Calculated properties

hexagonal Mn<sub>3</sub>CoAl<sub>10</sub> [No. 194] by r²SCAN => gain of a spin spiral over the lowest collinear order 0.0 meV per magnetic atom, twist of the spin spiral 0 ° per nm, angle from collinear of the spiral's nearest spins that turn 0.00 °
tetragonal CrWO<sub>4</sub> [No. 113] by r²SCAN+U => density 7.75 g/cm³, energy above competing phases -24 meV/atom
tetragonal LaCr<sub>3</sub> [No. 139] by r²SCAN => formation energy 0.22 eV/atom
triclinic CuZr<sub>2</sub>O<sub>5</sub> [No. 2] by r²SCAN => volume 12.0 Å³/atom
orthorhombic K<sub>2</sub>CdSn [No. 63] by the RPA on formation and cohesion (on r²SCAN's orbitals) (remark: from white Sn) => formation energy by the RPA -0.26 eV per atom
monoclinic Ca<sub>5</sub>Ru<sub>2</sub>N<sub>6</sub> [No. 15] by r²SCAN => magnetic moment 0.00 μB/atom
tetragonal SrFeZnGeAs [No. 129] by r²SCAN => largest atomic moment 2.43 μB, magnetisation 0.00 T, size of the spin polarisation at Fermi level 0.00 %, lead of parallel spins over the best other order -100.3 meV per magnetic atom
hexagonal SbB<sub>2</sub>O<sub>3</sub>(CO<sub>3</sub>) [No. 194] by r²SCAN+rVV10 => largest atomic moment 0.21 μB, magnetisation 0.00 T, lead of parallel spins over the best other order -17 meV per magnetic atom
monoclinic BaSnNbN<sub>3</sub> [No. 14] by r²SCAN => formation energy -0.85 eV/atom
orthorhombic NbPd<sub>3</sub>Te<sub>3</sub> [No. 38] by r²SCAN+rVV10 => magnetic moment 0.00 μB/atom
tetragonal Ba<sub>8</sub>Y<sub>4</sub>CuW<sub>3</sub>O<sub>24</sub> [No. 139] by r²SCAN+U => net moment per magnetic atom with spins free to turn 0.00 μB
monoclinic Sr<sub>2</sub>N<sub>3</sub>H [No. 9] by HSE => calculated least direct gap 2.02 eV, density 4.09 g/cm³, energy above competing phases 18 meV/atom